amorphous Si3N4 surface with 4.3 NH2 nm⁻² and 4.3 NH nm⁻², reaction MoO2Br2 → MoO2Br2* (in which the surface's Si-N bond parts), 1.16 nm² cell, gas at 10 Pa
functional: transition-state theory on HSE06-D3(BJ)//r²SCAN+rVV10
remark: r2SCAN+rVV10 missed its lab check on sticking probabilities; its edge-sharing tetrahedra may be unusually reactive; one patch of a glass that a learned potential made; the slab has a lower form; with estimated vibrations
log10 of the surface reaction rate constant relative to the adsorbed state, k in s⁻¹, T = 250 °C: 1.2

O-covered W(110) at a coverage of 4.7 O atoms/nm², starting from the clean surface, reaction H2O(g) → O(surface) + H2(g), 0.85 nm² cell
functional: r²SCAN+rVV10
remark: this method missed its lab check
mean ΔE_rxn from zero up to this coverage: -2.05 eV

complexation reaction [Ga(H2O)6]³⁺ + C2H2O2S²⁻ = [Ga(C2H2O2S)(H2O)4]⁺ + 2 H2O in water, ligand, in any protonation state: thioglycolate
functional: ωB97M-V/C-PCM//B3LYP-D4 with no outer waters
remark: the same calculation in ωB97M-V/SMD missed its lab check
binding constant expressed as log10 K at 25 °C: 45.3

one Ir adatom on freestanding monolayer h-BN with a ring vacancy of six atoms whose 6 edge atoms each bear one H, at the transition state for passing through
functional: r²SCAN+rVV10
remark: the top is a crossing of two electronic states
atom-to-midplane distance of the sheet: 1.51 Å
net atomic charge of Ir from Bader analysis: -0.09 e
μ_Ir (Hirshfeld): 0.93 μB
total spin moment M_tot: 1 μB
shortest Ir-H distance: 1.79 Å
shortest Ir-B distance: 2.10 Å

reactant complex of the gas-phase oxidative addition Ir(C2H4)Cp + HI → IrH(C2H4)CpI, singlet
functional: PBE0-D3(BJ)//ωB97X-D3(BJ)
remark: not checked against measurements
relative enthalpy ΔH at 298 K (isolated reactants taken as zero): -83.4 kJ/mol

GaAs (space group F-43m), cleavage on the (110) plane, cut between atomic planes 2.00 Å apart, with Ga and As outermost on both sides
functional: HSE06 on r²SCAN geometries
remark: not checked against measurements
work of cleavage into two relaxed (1×1) surfaces: 1.341 J/m2

oxygen-vacancy–nitrogen complex near the interface of an amorphous HfO2 film on amorphous In2O3, 1.0 Å into the amorphous HfO2 from interface 1
functional: DFT-HSE06
remark: one site in one model; a metastable level; this method missed its lab check
ε(+1/0) − E_VBM, a-In2O3: 1.74 eV
ε(0/-1) − E_VBM, a-In2O3: 1.53 eV

one Na atom on free-standing monolayer 1T-TiS2 with one S vacancy in the upper face
functional: RPBE on r²SCAN+rVV10 geometries
remark: not checked against measurements
top-to-bottom penetration barrier (Eb) from the as-landed adsorbed state: 3.76 eV
bottom-to-top penetration barrier (Eb) from the as-landed adsorbed state: 3.73 eV

reaction cyclo[CCHCHCHCH]* → cyclo[CCCHCHCH]* + H* on Mo/Si-terminated tetragonal MoSi2(110)
functional: r²SCAN+rVV10//rev-vdW-DF2
remark: not checked against measurements
ΔEr (each adsorbed species calculated separately): -0.64 eV

a Ge dangling bond (backed by three Ge) near the interface of GeO2 on Ge(001), 1.4 Å into the Ge from interface 2
functional: DFT-HSE06
remark: one site in one model; shallow levels aren't counted
preferred charge state for a Fermi level at the Ge valence-band edge: 0.00 e
stable charge state at the Ge CBM: -1 e

CHOH adsorbed on F-precovered Mo(110) with 10.7 F atoms per nm², 1.12 nm² cell
functional: r²SCAN+rVV10//rev-vdW-DF2
remark: the same calculation in rev-vdW-DF2 missed its lab check on clean surfaces; the layer rearranges into a higher form than its reference, and a lower one may exist; an adsorbed state may be short-lived; the layer has a lower arrangement that the search missed
E_ads − E_ads(clean surface), positive if weaker: 0.14 eV

rhombohedral perovskite lanthanum aluminium oxide, H in an interstitial position (H_i)
functional: DFT-HSE06
remark: this charge state isn't settled
distance between H and its nearest neighbor O in the +1 charge state: 0.98 Å
distance between H and its nearest neighbor La in the -1 charge state: 1.94 Å